DFT-PBEsol predicts that a substitutional Sc impurity at the Sr site (4-fold site) in ordered Sr$_{4.5}$Ca$_{0.5}$Si$_{3}$ (C2/m) (1 in 18) has a substitution energy of 0.0 eV.

DFT (r2SCAN) predicts that a substitutional Pd impurity at the Mg site in layered hexagonal MgMoN$_{2}$ (1 in 8) has a lattice constant a of 2.916 Å, a lattice constant c of 10.62 Å, a mean distance from the doped site to its 6 nearest neighbours of 2.227 Å and a change in volume per atom of 1.428 %.

DFT-PBEsol gives Sc$_{4}$C$_{2}$F(11-20) surface (R-3m) (8.2 Å film) a mean distance to the nearest neighbour of 2.172 Å, a distance between the film's outermost nuclei of 6.738 Å and a shortest distance between two atoms of 2.117 Å.

hybrid DFT (HSE06) predicts that Na$_{4}$CdAs$_{2}$(11-20) surface (R-3m) (7.7 Å film) has an ionization energy of 3.9 eV.

HSEsol predicts that a substitutional Ni impurity at the Ga site in D03 Fe$_{3}$Ga (25% Ni) has a density of states within about 0.4 eV of the Fermi level of 0.352 states/eV per atom, a spin polarisation near the Fermi level of -35.34 %, a net spin moment of the cell of 35.93 μB and a largest spin moment on one atom of 3.168 μB.

DFT-PBEsol predicts that a substitutional Co impurity at the Fe site in Ba$_{3}$NbFe$_{2}$O$_{9}$ (P-3m1) (1 in 4) has a substitution energy of 1.1 eV.

DFT (r2SCAN) predicts that Si substituting for Mn (next to 6 Al and 6 Mn) in γ2-Mn5Al8 (R3m) (1 in 10) has a substitution energy of 0.0 eV.

DFT (LDA) gives ordered Zr$_{0.6}$Ti$_{0.4}$N (Immm) (remark: doubtful: it includes the strain energy of another functional's geometry) a formation energy of -2.2 eV per atom.